Calculated properties

tetragonal Mg1 Rh1 V1 (space group #129) by r2SCAN meta-GGA → states at the Fermi level 0.47 per eV per atom
MgZnAl (space group P-62m) by r2SCAN meta-GGA → states at the Fermi level 0.32 per eV per atom
VNiRh2 (space group P4/mmm) by r2SCAN meta-GGA → states at the Fermi level 0.48 per eV per atom
Sc3Ni11Si4 (space group P63/mmc) by r2SCAN meta-GGA → mean Bader charge (Sc) 1.59 e, mean Bader charge (Ni) -0.47 e, mean Bader charge (Si) 0.09 e
TlSrScCl6 (space group P-31c) by HSE06 hybrid DFT → calculated band gap 4.47 eV
orthorhombic Ge1 Si1 Ti1 (space group #43) by r2SCAN meta-GGA → electrons per atom (filled shells, Si 3p) 2.7, band centre from the Fermi level (filled shells, Si 3p) -3.85 eV
monoclinic As1 F3 Ga1 H2 O4 Rb1 (space group #15) by r2SCAN meta-GGA → mean electron effective mass 0.56 m_e
orthorhombic B2 Fe5 Y1 (space group #71) by r2SCAN meta-GGA → magnetisation 1.31 T, spin polarisation at Fermi level -6 %